First-principles data

[hybrid DFT (HSE06)] an O vacancy with added H near the interface of amorphous Al2O3 on amorphous In3GaZn2O8, 2.6 Å into the amorphous In3GaZn2O8 from interface 1 (remark: one site in one model; the passivant doesn't stay bonded at the defect; includes a wider rearrangement of the stack; its depth differs with its charge; not checked against measurements): Eb (positive if bound) vs. interstitial H 5.3 Å into amorphous In3GaZn2O8, EF at the conduction band minimum of amorphous In3GaZn2O8 = -0.35 eV